DFT results

HSE06 predicts that the (11-20) surface of BaPdAg2 [R-3m] (6.9 Å film) (remark: doubtful: it includes the strain energy of another functional's geometry) has a surface energy of 0.69 J/m2.
r2SCAN predicts that the (100) face of Ba2 Mg1 P2 [Cmc21] (8.9 Å thin film) has a surface energy of 0.85 J/m2.
HISS gives the (100) face of Al1 Na1 Se2 [I4/mcm] (3.8 Å thin film) (remark: doubtful: it includes the strain energy of another functional's geometry) a surface energy of 0.17 J/m2.
MACE-MPA-0 (machine-learned potential) gives the (100) surface of Sc5In2Al [I4/mmm] (8.9 Å film) a surface energy of 1.07 J/m2.
HSEsol predicts that the (11-20) surface of MgScS2 [R-3m] (10.8 Å film) (remark: doubtful: it includes the strain energy of another functional's geometry) has a surface energy of 1.12 J/m2.
vdW-DF2 predicts that the (010) surface of Ca3Pd4Sn2 [C2/m] (9.0 Å film) (remark: doubtful: it includes the strain energy of another functional's geometry) has a surface energy of 0.70 J/m2.
PET-OMat-S (machine-learned potential) gives the (010) face of Co1 Ir1 [Pnma] (8.4 Å thin film) a surface energy of 2.10 J/m2.
HSE06 predicts that the (100) surface of MgSc2Pt2 [P4/mbm] (14.9 Å film) (remark: doubtful: it includes the strain energy of another functional's geometry) has a surface energy of 1.56 J/m2.
PBEsol gives the (100) face of Fe1 Ru1 Ti6 [I4/mmm] (10.6 Å thin film) a surface energy of 2.09 J/m2.
PBEsol gives the (010) face of anticotunnite dimagnesium silicide (8.3 Å thin film) a surface energy of 0.93 J/m2.
LDA predicts that the (110) face of Al2 Ga1 P3 [Cmc21] (7.6 Å thin film) (remark: doubtful: it includes the strain energy of another functional's geometry) has a surface energy of 1.01 J/m2.
r2SCAN predicts that the (010) face of M'-gadolinium orthotantalate (5.5 Å thin film) (remark: doubtful: it includes the strain energy of another functional's geometry) has a surface energy of 0.74 J/m2.
PBEsol gives the (001) face of tetragonal yttrium orthoniobate (10.9 Å thin film) a surface energy of 0.92 J/m2.
PBEsol gives the (010) face of Ag2 Cu3 In1 [Cm] (7.6 Å thin film) a surface energy of 1.23 J/m2.
SevenNet-l3i5 (machine-learned potential) predicts that the (100) surface of LaCuS2 [Pnma] (21.5 Å film) has a surface energy of 0.48 J/m2.
PBEsol gives the (100) face of Ge1 La2 Pd2 [P4/mbm] (11.3 Å thin film) a surface energy of 1.14 J/m2.
HSE06 gives the (001) face of Au1 Si1 Y1 [Pnma] (7.7 Å thin film) (remark: doubtful: it includes the strain energy of another functional's geometry) a surface energy of 1.64 J/m2.
LDA gives the (110) face of Au1 Ga1 Zn2 [P4/mmm] (4.9 Å thin film) (remark: doubtful: it includes the strain energy of another functional's geometry) a surface energy of 0.73 J/m2.
vdW-DF3-opt2 predicts that the (001) face of Bi1 S1 Te1 [C2/m] (22.5 Å thin film) (remark: doubtful: it includes the strain energy of another functional's geometry) has a surface energy of 0.38 J/m2.
PBEsol gives the (11-20) face of Ge4 S2 Sn1 Te3 [R3m] (8.1 Å thin film) a surface energy of 0.29 J/m2.
HISS predicts that the (11-20) face of Cu2 Nb1 [P6/mmm] (10.6 Å thin film) (remark: doubtful: it includes the strain energy of another functional's geometry) has a surface energy of 2.37 J/m2.
HSE06 predicts that the (001) face of potassium hexabromoiridate (K2IrBr6) [C2/m] (5.9 Å thin film) (remark: doubtful: it includes the strain energy of another functional's geometry) has a surface energy of 0.05 J/m2.
HISS predicts that the (10-10) face of Co1 Pt5 [P-62m] (16.4 Å thin film) (remark: doubtful: it includes the strain energy of another functional's geometry) has a surface energy of 1.15 J/m2.
LDA gives the (110) face of Hf2 Rh1 Ru1 [P4/mmm] (4.5 Å thin film) (remark: doubtful: it includes the strain energy of another functional's geometry) a surface energy of 2.06 J/m2.